uncovered (0001) face of cobalt, surface Co atom (bonded to 9 Co, and to 2 O of the adsorbate; 0.3 Å above the adsorbate-free surface's top heavy atom) beside the adsorbed product of the step O2 → O* + O* (O2 dissociates at its O-O bond), adsorption density 1.19 nm⁻²; RPBE ΔSCF on r2SCAN+rVV10 geometries (remark: the product may have lower forms; about the mean of a spin-split line); core-level Co 2p3/2 binding-energy shift (relative to the substrate's own line): 0.01 eV